Sn4C3Ge [P3m1], -2.4% biaxial strain in the (11-20) plane
functional: LDA
density of states N(E) averaged over approximately E_F ± 0.2 eV: 0.134 states/eV per atom
ΔE vs. the undeformed cell: 13.70 meV/atom
direction-averaged in-plane stress σ_ip (positive for tension): -5.328 GPa